According to r²SCAN+U, CaVP2O7 (P-1) has a quadrupole coupling size (V) of 1.21 MHz and a highest NQR line (V) of 0.253 MHz. At the r2SCAN level, orthorhombic BaLaMg<sub>10</sub> (#47) shows a quadrupole coupling size (La) of 5.71 MHz and a highest NQR line (La) of 1.16 MHz. At the r²SCAN+rVV10 level, rhombohedral Au<sub>2</sub>BiSb<sub>2</sub> (#166) shows a quadrupole coupling size (Sb) of 165 MHz and a highest NQR line (Sb) of 49.4 MHz. At the r2SCAN level, HfCu3Zn (P21/m) shows a quadrupole coupling size (Zn) of 4.12 MHz and a highest NQR line (Zn) of 1.13 MHz. According to r²SCAN+rVV10, tetragonal MgZnSn<sub>2</sub>As<sub>4</sub> (#82) has a quadrupole coupling size (Zn) of 1.33 MHz, a highest NQR line (Zn) of 0.399 MHz, a field gradient Vzz (As) of -19.8 ×10²¹ V/m², a field gradient's asymmetry (As) of 0.58, a quadrupole coupling size (As) of 149 MHz and a highest NQR line (As) of 78.5 MHz. According to r2SCAN, tetragonal Hf<sub>2</sub>PdGa<sub>2</sub> (#127) has a quadrupole coupling size (Pd) of 55.7 MHz, a highest NQR line (Pd) of 16.7 MHz, a field gradient Vzz (Ga) of -4.34 ×10²¹ V/m², a field gradient's asymmetry (Ga) of 0.45, a quadrupole coupling size (Ga) of 17.9 MHz and a highest NQR line (Ga) of 9.27 MHz. At the r²SCAN+rVV10 level, monoclinic RbKVSeS<sub>2</sub> (#12) shows a quadrupole coupling size (K) of 1.48 MHz, a highest NQR line (K) of 0.746 MHz, a field gradient Vzz (V) of 6.11 ×10²¹ V/m², a field gradient's asymmetry (V) of 0.50, a quadrupole coupling size (V) of 7.69 MHz and a highest NQR line (V) of 1.60 MHz. At the r2SCAN level, MgZrGa2 (P4/mmm) shows a quadrupole coupling size (Zr) of 4.89 MHz, a highest NQR line (Zr) of 1.47 MHz, a field gradient Vzz (Ga) of 8.38 ×10²¹ V/m², a field gradient's asymmetry (Ga) of 0.91, a quadrupole coupling size (Ga) of 34.6 MHz and a highest NQR line (Ga) of 19.6 MHz. At the r2SCAN level, B33 ZrNi (#63) shows a quadrupole coupling size (Ni) of 19.2 MHz and a highest NQR line (Ni) of 10.2 MHz. At the r2SCAN level, K3Zn2HF6 (I4/mmm) shows a quadrupole coupling size (H) of 0.068 MHz and a highest NQR line (H) of 0.051 MHz. At the r²SCAN+rVV10 level, monoclinic Y<sub>4</sub>GeBiTe<sub>2</sub> (#10) shows a quadrupole coupling size (Bi) of 39.0 MHz and a highest NQR line (Bi) of 6.48 MHz. According to r2SCAN, orthorhombic Sc<sub>2</sub>Ni<sub>3</sub>Zn<sub>4</sub> (#69) has a quadrupole coupling size (Zn) of 10.4 MHz and a highest NQR line (Zn) of 2.78 MHz.